DFT results

DFT (PBE) gives TbOsB2 [Pnma] an energy of formation of -0.55 eV/atom.

r2SCAN+rVV10 predicts that Br6CaSr2 [Pnma, No. 62] has an energy of formation of -2.37 eV/atom.

DFT (PBE) gives B2 MgTb an energy of formation of -0.09 eV/atom.

r2SCAN+rVV10 predicts that BaCdSe2 [Pnma] has an energy of formation of -1.56 eV/atom.

DFT (r2SCAN) gives BaGaLiPt3 [Amm2, No. 38] an energy of formation of -0.73 eV/atom.

DFT (r2SCAN) gives B5MnTa4 [Cmcm, No. 63] an energy of formation of -0.77 eV/atom.

DFT (PBEsol) gives Ni7CuAs [P42/mnm] an energy of formation of -0.07 eV/atom.

DFT (r2SCAN) gives LaIrGe2Si [Imm2] an energy of formation of -0.81 eV/atom.